Calculated properties

Within r2SCAN, a (3-1-21) slab of TiNbMoN3 (space group R3) is found to have a specific surface energy of 3.1 J/m².